Calculated properties

r2SCAN gives an O atom (bonded to 2 In and 1 Ga; 3.67 Å from the defect) at interstitial H (charge -1; as a hydroxyl; nearest metals Ga at 2.5 Å, Ga at 2.7 Å, In at 2.7 Å, In at 2.7 Å and Zn at 2.8 Å) in amorphous 1:4:1 indium-gallium-zinc oxide (remark: such values missed their lab check; a learned potential made the glass; metals trap two of the electrons, and in HSE06 such forms are almost never as stable as charge +1; includes a lasting rearrangement of the glass) a NQCC C_Q for ¹⁷O of 4.10 MHz and an asymmetry parameter η of the electric field gradient tensor of 0.36.

harmonic transition-state theory on r2SCAN+rVV10//rev-vdW-DF2 gives the elementary step MoO(OH)I$_2$* + * → MoOI$_2$* + OH* on Mo(111) (remark: the same calculation in rev-vdW-DF2 missed its lab check on barriers) a log10 of the forward rate constant in s⁻¹ at 200 °C of 9.7, a log10 of the forward rate constant in s⁻¹ at 300 °C of 10.4 and a log10 of the forward rate constant in s⁻¹ at 400 °C of 10.9.

r2SCAN+rVV10 predicts that a free-standing ($\bar{1}$11) slab of monoclinic (P21/c) ZrO$_2$ with 6 cation layers (clean surfaces, 2 Y substituting for Zr and 1 O vacancy per 44 Å² cell, dopants in the subsurface (second) cation layer) (remark: not checked against measurements; includes a move of the O vacancy to the surface) has a mean bond-vector displacement upon doping in cation plane 1 from the face nearest the dopants of 0.81 Å, a mean bond-vector displacement upon doping in cation plane 2 from the face nearest the dopants of 0.47 Å, a mean bond-vector displacement upon doping in cation plane 3 from the face nearest the dopants of 0.24 Å, a mean bond-vector displacement upon doping in cation plane 4 from the face nearest the dopants of 0.13 Å, a mean bond-vector displacement upon doping in cation plane 5 from the face nearest the dopants of 0.07 Å and a mean bond-vector displacement upon doping in cation plane 6 from the face nearest the dopants of 0.05 Å.

HSE06 gives an O vacancy with added 2 H near the interface of La-doped HfO2/SiO2 on Si(001) (0.2 Å into the amorphous HfO2 from interface 2, the first interface of SiO2 with HfO2) (remark: one site in one model; the passivant doesn't stay bonded at the defect; its depth differs with its charge) a total spin moment in charge state +3 of 1 μ_B and a largest local magnetic moment by Hirshfeld analysis, on La, charge state +3 of 0.43 μ_B.

HSE06 predicts that C on Al's site next to Ge on Al's site in α-Al2O3 [R-3c] (charge +1, spin 1/2, about C3 symmetry, nucleus: O with 1 C at 1.39 Å and 3 Al at 1.97 to 2.16 Å, 1.39 Å from the atom with the most spin, mean of 3 alike) has an oxygen-17 hyperfine interaction tensor eigenvalue closest to zero of 0.23 MHz, a principal component of A(¹⁷O) with the second-largest magnitude of -2.68 MHz, an oxygen-17 hyperfine interaction tensor eigenvalue farthest from zero of -42.4 MHz and a core correction A$_{1c}$ to the ¹⁷O Fermi-contact hyperfine coupling of 8.21 MHz.

r2SCAN+rVV10 predicts that the band of the Hf-O stretch of O bonded to Hf and La (mixed with the motion of the slab's own bonds; one mode per cell) at the reacting site after the step La-O-H* + Hf(NMe2)4 → La-O-Hf(NMe2)3* + HNMe2 (earlier: LaCp3 binds at O-H and loses Cp as CpH, then H2O replaces the grafted group's Cp with OH, releasing CpH (twice)) on α-cristobalite SiO$_2$(101) with a single-silanol density of 4.9 nm⁻² (1.6 nm² per periodic cell) (remark: not checked against measurements; other bonds also changed, which the equation doesn't show; the product may have lower forms; less sure, as it couples to atoms that were held) has an IR intensity per cell with the field normal to the surface of 140 km/mol.

r2SCAN with HSE06 band edges predicts that Nb replacing Al (Nb$_{Al}$) in Al$_7$BN$_8$ [Cm, #8] (atomically ordered alloy, substitution at the 4b Wyckoff site, 4 neighbouring N atoms, average site–N distance 1.90 Å) (remark: less sure for a partly filled d or f shell; the carriers may be the host's own; a charge may not be stable; the host's gap may be too narrow) has an E(-1/-2) - E$_{VBM}$ of 4.68 eV and an E$_{CBM}$ - E(-1/-2) of 0.40 eV.

PBEsol on r2SCAN geometries gives Sc diffusion by exchange with a vacancy in Ni$_2$Si (dinickel silicide) [Pnma, #62] (substitutional on the Ni site, paired with a Ni vacancy, b < a < c setting, chemical potentials limited by the elemental phases or spontaneous vacancy formation, competing compounds neglected) (remark: the same calculation in r2SCAN missed its lab check; diffusion in real samples may be far faster) a Q with thermal equilibrium vacancies (Ni-rich limit) of 2.77 eV and a Q with thermal equilibrium vacancies (Si-rich limit) of 1.83 eV.

RPBE on rescaled r2SCAN geometries gives the Pt-C complex (substitutional Pt and off-center substitutional C on two Ni sites) in NiSi (nickel monosilicide) [Pnma, #62] (MnP prototype, 96 atoms in the defect-free supercell) (remark: not checked against measurements; may include binding to the vacancy beside C; the interaction reaches far, so further shells and periodic images may matter) a binding energy E$_b$ in the most energetically favorable arrangement identified (positive values indicate attraction) of 0.260 eV.

binary-encounter-Bethe (BEB) theory on G0W0 levels//ωB97X-D3(BJ) gives gaseous SCl (name: sulfur monochloride) (remark: this method missed its lab check) a σ$_{max}$ (total electron-impact ionization) of 7.15 Å².

r2SCAN gives an O atom (bonded to 2 In, 1 Ga and 1 Zn; 3.22 Å from the defect) at an O vacancy (charge +2; the missing O was bonded to 1 In, 1 Ga and 2 Zn; nearest metals Ga at 2.1 Å, Zn at 2.4 Å, In at 2.6 Å, Zn at 2.8 Å and In at 3.1 Å) in amorphous 2:1:2 indium-gallium-zinc oxide (remark: such values missed their lab check; a learned potential made the glass; includes a lasting rearrangement of the glass; the sign means little, as η is near 1) a NQCC C_Q for ¹⁷O of 1.48 MHz and an asymmetry parameter η of the electric field gradient tensor of 0.98.

HSE06 predicts that the Si–O complex (Si$_{C}$–O$_{i}$) in 4H-carborundum (4H, charge state -1, S = 1/2, hexagonal C site, approximately Cs symmetry) (remark: this charge is never the stable one) has a total net spin on carbon atoms of 0.20 electrons, a total net spin on oxygen atoms of 0.14 electrons and a total net spin on silicon atoms of 0.65 electrons.

PBEsol gives a Zr adatom on bare MgO(100) (remark: the same calculation in r2SCAN+rVV10 missed its lab check on metal adatoms; functionals disagree on its spin) an adatom adsorption energy, E$_{ads}$ = E(slab+atom) − E(slab) − E(atom) of -2.246 eV.

r2SCAN+rVV10 gives a shorted capacitor of wurtzite AlN (0001) between MoSi2(110) electrodes (8 cation planes thick, tetragonal MoSi2 strained to fit the film, abrupt single-domain model, polarized from bottom to top, with one N vacancy in the outermost layer at the top interface, one per 75 Å², neutral cell, planes counted from the interface that the polarization points away from) (remark: not checked against measurements; an electrode reconstructed) an energy shift of the bands in cation layer 1 upon defect formation (E$_F$ set to zero) of 0.03 eV, an energy shift of the bands in cation layer 2 upon defect formation (E$_F$ set to zero) of 0.04 eV, an energy shift of the bands in cation layer 3 upon defect formation (E$_F$ set to zero) of 0.06 eV, an energy shift of the bands in cation layer 4 upon defect formation (E$_F$ set to zero) of 0.07 eV, an energy shift of the bands in cation layer 5 upon defect formation (E$_F$ set to zero) of 0.09 eV and an energy shift of the bands in cation layer 6 upon defect formation (E$_F$ set to zero) of 0.11 eV.

HSE06 predicts that Ti on Hf's site next to Y on Zr's site in HfZrO4 [Pc] (polar orthorhombic phase, Hf and Zr in alternate (001) planes, charge 0, spin 1/2, about C1 symmetry, nucleus: O with 1 Ti at 1.93 Å, 1 Zr at 2.29 Å and 1 Hf at 2.46 Å, 2.23 Å from the atom with the most spin) (remark: a lower, rearranged state exists) has an oxygen-17 hyperfine interaction tensor eigenvalue closest to zero of 23.5 MHz, a principal component of A(¹⁷O) with the second-largest magnitude of 24.3 MHz, an oxygen-17 hyperfine interaction tensor eigenvalue farthest from zero of -209 MHz and a core correction A$_{1c}$ to the ¹⁷O Fermi-contact hyperfine coupling of 68.2 MHz.

r2SCAN + T-matrix and Boltzmann transport gives B replacing N (B$_{N}$) in hexagonal gallium mononitride (orientation-averaged, 1E20 defects/cm3, defect charge -1 e, 1 unpaired e⁻, free-carrier scattering not included) (remark: this method missed its lab check on dopants that give free carriers; leaves out scattering by the defect's spin or reorientation; the change in the bonds probably reaches beyond the atoms calculated) a κ$_L$ (300 K, defect mass perturbation only) of 240 W/mK.

RPBE predicts that copper substituted on an Ni site at the coincidence interface of Pnma NiSi(010) with Ta-terminated TaN(0001) in the WC structure (areal solute density 1/1.42 nm⁻², commensurate 5:19 surface cells, θ = 7.4°, ε(TaN) = 3.5%, -3%) (remark: the same calculation in r2SCAN missed its lab check; an idealized interface, with no sites tried inside the TaN; the conductor would break within itself first) has a Rice-Wang change in cleavage work per impurity atom (negative when embrittling), impurity left on the TaN side of the cleaved interface of 0.10 eV.

RPBE//r2SCAN+rVV10 gives the etch step (*Si)2SiBr2 + HF(g) → (*Si)SiBr2F + *SiH (HF breaking the Si-Si back bond; once the site has reacted with 1 Br2) on Br-Si(100) surface (2×1, 1 Br on each dimer atom) (A$_{cell}$ = 1.18 nm²) (remark: r2SCAN+rVV10 missed its lab check on barriers; includes the strain of a crowded layer; one ligand starts as a bridge to another atom) an E$_a$ (from the adsorbed state) of 2.05 eV, a ΔE$_{TS}$ vs. isolated reactants of 2.04 eV and a reverse barrier height of 2.17 eV.

G0W0 from r2SCAN + r2SCAN relaxation energies gives Re replacing C (Re$_{C}$) in Si$_2$CN$_4$ (silicon carbodiimide nitride) [Aea2, #41] (remark: spin-orbit coupling matters here, and is left out; less sure for a partly filled d or f shell; an unsure finite-size correction; the carriers may be the host's own; a charge may not be stable; the host's gap may be too narrow; not converged with the cell's size; not checked against measurements) an E(+3/+2) - E$_{VBM}$ of 0.86 eV and an E(-2/-3) - E$_{VBM}$ of 5.47 eV.

r2SCAN gives a Ga atom (bonded to 5 O; 3.68 Å from the defect) at interstitial H (charge -1; as H on metal; nearest metals Ga at 1.6 Å, Ga at 2.1 Å, Ga at 2.5 Å, Ga at 3.0 Å and Ga at 3.7 Å) in amorphous Ga-Zn oxide (Ga:Zn = 5:1) (remark: such values missed their lab check; a learned potential made the glass; usually not the lowest form at this charge; includes a lasting rearrangement of the glass) a ⁷¹Ga C_Q of 7.1 MHz and an asymmetry parameter η of the electric field gradient tensor of 0.84.

RPBE//rev-vdW-DF2 gives CH$_3$CH$_2$I(ad) → C$_2$H$_5$(ad) + I(ad) on Cp/Ir(111) (Cp precoverage 1.9 × 10¹⁴ cm⁻²) (slab cell with a surface area of 1.61 nm²) (remark: the layer has a lower arrangement that the search missed; further bonds break past the saddle; the reactant is unbound in this method, so this means little) an energy barrier for the surface reaction from the adsorbed initial state of 0.47 eV.

G0W0@ωB97X-D3(BJ)//ωB97X-D3(BJ) gives gaseous WPhCl5 (name: pentachloro(phenyl)tungsten) (remark: not checked against measurements) an ionisation energy of occupied level 13, counted from the highest, degenerate levels grouped of 13.9 eV, an ionisation energy of occupied level 14, counted from the highest, degenerate levels grouped of 14.3 eV, an ionisation energy of occupied level 15, counted from the highest, degenerate levels grouped of 14.7 eV, an ionisation energy of occupied level 16, counted from the highest, degenerate levels grouped of 14.8 eV, an ionisation energy of occupied level 17, counted from the highest, degenerate levels grouped of 15.0 eV and an ionisation energy of occupied level 18, counted from the highest, degenerate levels grouped of 15.4 eV.

HSE06 gives C on N's site with added H near the interface of pseudomorphic Al0.25Ga0.75N on GaN(0001) (4.2 Å inside GaN from interface 1, Al$_{0.25}$Ga$_{0.75}$N/GaN on the (0001) Ga face) (remark: one site in one model; shallow levels aren't counted) a charge state with the lowest formation energy at every Fermi level in the GaN gap of 0.00 e.

r2SCAN molecular dynamics predicts that the recoil ejection of GeF from the surface of clean Ge(100)-p(2×2) buckled-dimer surface after addition of 4.7 F atoms per nm² (single 6.046 eV recoil event, entire GeF fragment knocked perpendicularly away from the surface, initially held by 3 Ge–Ge bonds with its Ge atom 1.64 Å lower than the highest atom, lateral cell area 1.28 nm², 0 K) has a magnetic moment enclosed by the atom-centred spheres of the GeF at a simulation time of 15.45 fs of 0.00 μ_B, a magnetic moment enclosed by the atom-centred spheres of the GeF at a simulation time of 32.18 fs of 0.00 μ_B, a magnetic moment enclosed by the atom-centred spheres of the GeF at a simulation time of 51.3 fs of 0.00 μ_B, a magnetic moment enclosed by the atom-centred spheres of the GeF at a simulation time of 74.18 fs of 0.00 μ_B, a magnetic moment enclosed by the atom-centred spheres of the GeF at a simulation time of 100.33 fs of 0.00 μ_B and a magnetic moment enclosed by the atom-centred spheres of the GeF at a simulation time of 129.75 fs of 0.00 μ_B.

r2SCAN predicts that an O atom (bonded to 3 In and 1 Zn; 3.15 Å from the defect) at an O vacancy with one H 2.1 Å away (charge -1; as H on metal; the missing O was bonded to 3 In; the metals nearest to the vacant site are In at 1.7 Å, In at 1.8 Å, In at 2.2 Å, In at 3.6 Å and In at 3.9 Å) in In-Zn-O in the amorphous phase (In:Zn at. ratio 5:1) (remark: not checked against measurements; a learned potential made the glass; the structure isn't a minimum in HSE06; metals trap two of the electrons, and in HSE06 such forms are almost never as stable as charge +1; without the cell's charged background, about 0.2 eV higher per unit of positive charge; with the core hole its sign may differ) has an initial-state chemical shift of the O 1s binding energy from its mean in the defect-free film of 0.42 eV and a defect-induced initial-state shift in the O 1s binding energy of the same atom of -0.03 eV.

HSE06 ΔSCF on r2SCAN+rVV10 geometries gives a Cl atom (bonded to Ta; 2.4 Å above the adsorbate-free surface's top heavy atom; one of 2 alike) of intact adsorbed TaCl5 on bare anatase TiO2(101) (coverage 0.86 per nm²) (remark: not checked against measurements) a Cl 2p3/2 chemical shift referenced to gas-phase TaCl$_5$, mean of 5 Cl bonded to Ta of -1.71 eV.

HISS predicts that V_O near the Al$_2$O$_3$/InP(001) interface (In-terminated InP) (5.8 Å into the amorphous Al2O3 from interface 1, the upper cation-terminated (001) face of InP against Al2O3, at a site bonded to 3 Al) (remark: one site in one model; shallow levels aren't counted; a nearby site is lower; a lower state of another sort isn't counted; a lower structure may be missing) has a charge state with the lowest formation energy at every Fermi level in the InP gap of 2 e.

HSE06 on r2SCAN geometries gives Al-site Sb in the core of the 90° Al-core Shockley partial in AlSb (aluminium antimonide) [F$\bar{4}$3m, #216] (Burgers vector 1/6⟨112⟩, line along ⟨110⟩, glide plane (111), core structure: glide set, with the double-period reconstruction, one defect per 17.5 Å of line) (remark: the same calculation in r2SCAN missed its lab check in Si) a defect–dislocation interaction energy at defect charge q = 0, with attraction counted as positive of 0.57 eV.

optB88-vdW//rev-vdW-DF2 gives the surface reaction H$_2$O* → OH* + H* over Ru(10$\bar{1}$5) at a chd coverage of 1.2 per nm² (1.69 nm² cell, chd: 1,3-cyclohexadiene) (remark: the same calculation in rev-vdW-DF2 missed its lab check on clean surfaces' barriers; the clean surface's cell may differ in width) a ΔΔE_TS (covered − clean, each vs. gas phase) of 0.24 eV.

PBEsol on r2SCAN+rVV10 geometries gives an MFM capacitor at 0 V (ferroelectric: Pca21 Hf$_{0.5}$Zr$_{0.5}$O$_2$ (111), both electrodes: Ir (111)) (6 cation planes thick, ordered alloy, fcc Ir strained to fit the film, abrupt single-domain model, polarization counted from cubic fluorite, with 1/2 O added and 1/2 H added for each outermost cation at its top interface) (remark: not checked against measurements; such voltages were far off in lab checks, mostly with the wrong sign) a built-in voltage V$_{bi}$ (top minus bottom electron barrier, D = 0) of 0.38 V.

LAK on r2SCAN geometries predicts that an O atom (bonded to 3 In at 2.04 to 2.17 Å) in In-Zn-O in the amorphous phase (In:Zn at. ratio 2:1) (defect-free, melt-quenched sample 7) (remark: such values missed their lab check; a learned potential made the glass) has a NQCC C_Q for ¹⁷O of 2.47 MHz.

HSE06 gives the In–vacancy complex (In$_{Ga}$–V$_{O}$) in monoclinic gallium sesquioxide (charge +1, spin 1/2, on the Ga site with 4 O at a mean 1.84 Å and the O site with 3 Ga at a mean 1.91 Å, about Cs symmetry, nucleus: Ga with 4 O at 1.82 to 1.92 Å, 5.6 Å from the atom with the most spin) (remark: this charge is never the stable one; the isotropic part lacks core polarization) a smallest-magnitude principal value of the ⁶⁹Ga hyperfine tensor of 26.2 MHz, an intermediate-magnitude principal value of the ⁶⁹Ga hyperfine tensor of 26.5 MHz and a ⁶⁹Ga A-tensor eigenvalue of largest magnitude of 29.0 MHz.